compound, symmetry, system, method, remark, result
"vacancy-compensated Nd-doped ZrO2 in the antipolar Pbca structure, 6.25% Nd on cation sites, 1.56% V_O on O sites", -, "coherent with the (111) plane of the polar phase at +2% biaxial strain, in its own most stable orientation, one SQS supercell (Zr30Nd2O63)", DFT (PBEsol), not checked against measurements; 4f levels left out, calculated band gap (counting any defect levels) 3.6 eV
gaseous RuH(hfac)(CO)2, -, name: dicarbonyl(hexafluoroacetylacetonato)hydridoruthenium, binary-encounter-Bethe (BEB) theory on Hartree-Fock orbitals with an ωB97M-V threshold, not checked against measurements, total electron-impact ionization cross section at 70 eV 23.0 Å²; total electron-impact ionization cross section at 100 eV 24.4 Å²; total electron-impact ionization cross section at 200 eV 21.9 Å²; total electron-impact ionization cross section at 500 eV 14.2 Å²; total electron-impact ionization cross section at 1000 eV 8.98 Å²
"O vacancy with one H inside, in amorphous InSbO (cation ratio In:Sb = 5:1)", -, -, DD-PBE0, "a learned potential made the glass; not checked against measurements; some of its traps are shallow in r2SCAN, and may ionise in a larger cell", "site-to-site standard deviation of the +1/-1 thermodynamic transition level 0.11 eV; std. dev. of ε(+1/-1) across sites, each charge state taken after any hop to lower energy 0.17 eV"
amorphous In-Ga-Zn oxide (In:Ga:Zn = 10:1:1), -, "O atom (bonded to 4 In at 2.14 to 2.26 Å), defect-free, quenched sample 7", HSE06 on r²SCAN geometries, such values missed their lab check; a learned potential made the glass, ¹⁷O QCC (C_Q) 2.81 MHz
H interstitial near the interface between h-BN and monolayer WSe2, -, "0.5 Å into the monolayer WSe2 from interface 2, bonded to 1 N at charge +1, bonded to 1 B at charge -1, Fermi level at the VBM of monolayer WSe2, against H2 molecules", r²SCAN+rVV10, one site in one model; includes a wider rearrangement of the stack; not checked against measurements, "formation energy, charge state 0 1.96 eV"
"zinc-blende ZnS(110) with mixed molecular and dissociated H2S, one per top Zn, one third as SH and H", -, "surface S atom (bonded to 2 H, and to Hf of the adsorbate; donating an H bond to S; 1.6 Å above the adsorbate-free surface's top heavy atom) beside reacted HfCl4 (turned into Cl4H2HfS (with H2S from the slab, on S and Zn)), surface coverage 0.82 nm⁻²", r²SCAN ΔSCF on r²SCAN+rVV10 geometries, "its lab check passed, but had no case like this; the surface is metastable, as it has a lower form; other products may be lower", "S 2p3/2 BE (vs. E_vac of the adsorbate-free surface, one-point calibration to experiment) 168.67 eV; S 2p3/2 binding energy shift relative to the substrate peak 2.30 eV; initial-state part of BE(S 2p3/2) − BE(substrate S 2p3/2) 1.19 eV; final-state contribution to the S 2p3/2 core-level shift relative to the substrate peak 1.11 eV"
"PH3 adsorbed on GaAs(100)-(2×2), ending in As-S pairs", -, "coverage 0.78 per nm², intact", r²SCAN+rVV10, a bond of the surface opens, length of the shortest adsorbate-to-surface P-As bond 2.29 angstrom; largest change in P-H bond length on adsorption -0.012 angstrom
reaction SiH2I2* → SiHI2* + H* on Si-terminated IrSi(011) (axes b < a < c) precovered with 5.1 F per nm², -, supercell area of 1.57 nm², r²SCAN+rVV10//rev-vdW-DF2, the same calculation in rev-vdW-DF2 missed its lab check on clean surfaces' barriers; the saddle is mainly another motion than the bond's breaking, activation energy of the reverse reaction from the separately adsorbed products 2.09 eV
Al(Me-amd) adsorbed on Al/Cu-terminated η2-CuAl(001) (axes b < c < a), -, "Me-amd: N,N'-dimethylacetamidinate", RPBE//rev-vdW-DF2, the same calculation in rev-vdW-DF2 missed its lab check, "formation energy taking Al(s), CH4(g), NH3(g) and H2(g) as the reference states 4.97 eV"
"hydroxylated monoclinic HfO2(001), with 7.6 bridging OH per nm²", -, "Cl atom (bonded to Hf of the surface; accepting an H bond from O) of reacted HCl (split into Cl (on Hf) and H (on O)), coverage 0.95 per nm²", r²SCAN ΔSCF on r²SCAN+rVV10 geometries, "its lab check passed, but had no case like this; other products may be lower", "Cl 2p3/2 BE (vs. E_vac of the adsorbate-free surface, one-point calibration to experiment) 203.12 eV"
"SrTiO3/LaScO3 superlattice (perovskite structure, (001) orientation)", -, "1+1 cation planes per period, relaxed, P1c1, axes of the pseudocubic cell with a ≤ b", DFT (PBEsol), not checked against measurements; omits the quantum motion that keeps real SrTiO3 non-polar, average Ti polar off-centering along a 0.116 angstrom; mean polar displacement Δ_Ti along b 0.116 angstrom; mean Ti polar displacement along the c axis 0.017 angstrom
SiO2/Si(001) stack compressed biaxially by 1.5%, -, Si atom (bonded to 4 Si at 2.34 to 2.58 Å; 2.1 Å from the defect's centre; 6.3 Å into the Si from the interface) at a Si vacancy (charge -1; spin moment 1 μB; 7.7 Å into the Si from the interface) in a stack, PBEsol ΔSCF on HSE06 geometries, atoms' shifts narrowly missed their lab check; one small model of the interface; the frozen core made Si's shifts 12% too large in test molecules; not converged with the cell's size, initial-state contribution to the Si 2p core-level shift relative to the same atom without the defect -0.45 eV
cubic trimolybdenum silicide (Mo3Si), Pm-3n, "Mn dissolved, chemical potentials bounded by the elemental phases or spontaneous vacancy formation, competing compounds not considered", PBEsol on r²SCAN geometries, the same calculation in r2SCAN missed its lab check; this route is in doubt, "Mo-rich equilibrium activation enthalpy of diffusion via V_Mo, with its most stable site as the zero of energy 4.86 eV; Q (V_Mo mechanism, equilibrium, Si-rich, from the most stable site) 4.17 eV"
rock salt ZnO with Li on 25% of the cation sites and Ga on 25% of the cation sites, -, "stress-free, one quasi-random Zn24Li12Ga12O48 cell", r²SCAN+rVV10, -, effective number of nearest neighbors of Zn 5.8; average bond length of Zn 2.104 angstrom; effective number of nearest neighbors of Ga 5.7; average bond length of Ga 1.995 angstrom; effective number of nearest neighbors of Li 5.7; average bond length of Li 2.134 angstrom
dissociation of Cr(CO)5(N2)⁺ into Cr(CO)5⁺ and N2 in the gas phase, -, -, ωB97M-V//ωB97X-D3(BJ), not checked against measurements; far from the other functionals; a ground state's spin is unsure, D(0 K) 0.81 eV
gas-phase dissociation GaH2(hmds) → GaH(hmds) + H, -, hmds: bis(trimethylsilyl)amido, r²SCAN-D4//ωB97X-D3(BJ), not checked against measurements, bond dissociation energy (BDE) at 0 K 3.25 eV
HfSiO4, I41/amd, "N on O's site next to P on Si's site, in its lowest form at each charge", hybrid DFT (HSE06), the supercell may bias an open shell's anisotropy; not checked against measurements, "min eig(Pij), elastic dipole tensor, q = +1, EF − E_VBM = 0 (positive for expansion) -2.4 eV; middle of the three eigenvalues of the elastic dipole P, charge state q = +1, Fermi level pinned at the VBM, P > 0 for expansion 0.0 eV; highest elastic dipole principal value for the defect with charge +1, Fermi level at the top of the valence band (expansion positive) 3.2 eV"
AlF3 in amorphous form, -, "ligand transfer F* + Zn(C2H5)2 → C2H5* + ZnF(C2H5), which hands C2H5 to a top Al atom (originally bonded to 5 F), 1.39 nm² supercell", ωB97M-V//r²SCAN+rVV10, not checked against measurements; one site of one small amorphous model, "pre-reaction adsorption energy, negative for a bound state -0.98 eV; ΔE_rxn (separated reactants → separated products) 0.66 eV; reaction energy from the separated reactants to the adsorbed products, before desorption -0.03 eV; desorption energy of the product molecule 0.69 eV"
Si(100)-(2×1) with a monolayer of hydrogen (one H on every dimerized Si), -, "reaction Si-H* + Si(NMe2)4 → Si-Si(NMe2)3* + HNMe2 (ligand exchange on a hydrogen-ended surface), cell area 1.18 nm²", RPBE//r²SCAN+rVV10, not checked against measurements; a higher saddle may lie on the way; the saddle covers only part of the step, "Ea (from the adsorbed state) 2.63 eV; ΔETS (vs. separated reactants) 3.07 eV; reverse barrier from the adsorbed products 1.91 eV; effective activation barrier E_eff (maximum height of any state above any preceding state, desorption included) 3.07 eV"
isolated Zr adatom on W(100), -, -, r²SCAN+rVV10, the slab's magnetism may be an artefact, "adatom–W bond length (shortest) at the lowest-barrier diffusion transition state 2.45 angstrom; height h at the TS of the most favorable hop, above the top atom of the clean surface 1.36 angstrom; q_Bader(TS), lowest-barrier hop 0.86 e; magnitude of the adatom's Hirshfeld spin moment at the transition state of the lowest-barrier hop 0.03 μB"
exchange reaction TiH2Cl2(g) + SiH4(g) → TiH3Cl(g) + SiH3Cl(g), -, -, collision-limit rate theory on ωB97M-V//ωB97X-D3(BJ), "not checked against measurements; no saddle was found, and the real rate may be far lower; the pair may lose H2 instead; one step's saddle wasn't found in DFT", "log10 rate constant (upper bound, cm3 molecule-1 s-1, 100 °C, high-P limit) -25.1; log10 rate constant (upper bound, cm3 molecule-1 s-1, 200 °C, high-P limit) -21.6; log10 rate constant (upper bound, cm3 molecule-1 s-1, 300 °C, high-P limit) -19.3; log10 rate constant (upper bound, cm3 molecule-1 s-1, 400 °C, high-P limit) -17.7"
amorphous ternary oxide containing indium and zinc in a mole ratio of 5 to 1, -, "O atom (bonded to 4 In; 3.29 Å from the defect) at interstitial H (charge -1; as H on metal; nearest metals In at 1.9 Å, In at 2.0 Å, In at 2.9 Å, Zn at 3.1 Å and Zn at 3.4 Å)", LAK on r²SCAN geometries, such values missed their lab check; a learned potential made the glass; usually not the lowest form at this charge, ¹⁷O QCC (C_Q) 2.50 MHz
fluorinated α-Al2O3(0001) with 10.2 F/nm², -, "ligand transfer F* + Zn(C2H5)2 → C2H5* + ZnF(C2H5), which hands C2H5 to a top Al atom (originally bonded to 2 O and 2 F), 1.37 nm² supercell", rev-vdW-DF2//r²SCAN+rVV10, not checked against measurements; the starting site has a lower form, "pre-reaction adsorption energy, negative for a bound state -0.51 eV; ΔE_rxn (separated reactants → separated products) 0.37 eV; reaction energy from the separated reactants to the adsorbed products, before desorption -0.54 eV; desorption energy of the product molecule 0.91 eV"
rutile tin(IV) oxide, -, "rhodium dopant on a tin site, charge +1, spin 1, about D2h symmetry, nucleus: Rh with 6 O at 1.94 to 1.96 Å, part of the defect and with the most spin", DD-PBE0 on HSE06 geometries, -, spin density integrated over the atom's Voronoi cell 1.166 electrons